ωB97M-V//r²SCAN+rVV10 gives the etch step (*O)2Si(OH)2 + HF(g) + NH3(g) → (*O)2SiF(OH) + H2O(g) + NH3(g) (HF replacing OH, with NH3 as the proton's relay) on hydroxylated α-quartz SiO2(0001) surface with a geminal silanol density of 9.7 OH/nm² (cell area 1.44 nm²) (remark: not checked against measurements; a proton is already shared or passed in the adsorbed state) a co-adsorption energy of both molecules before reaction (negative if bound) of -1.15 eV.